Computed values

| formula | symmetry | experiment | functional | result |
|---|---|---|---|---|
| sinhalite (MgAlBO4) | - | density = 3.42 g/cm³ (sinhalite) | r²SCAN | density ρ 3.46 g cm⁻³; energy above the lowest-energy combination of other phases -12 meV per atom; E_coh 6.29 eV per atom |
| In2Ti4N3 | P-3m1 | - | r²SCAN | density ρ 6.53 g cm⁻³; DOS at E_F 0.444 per eV per atom |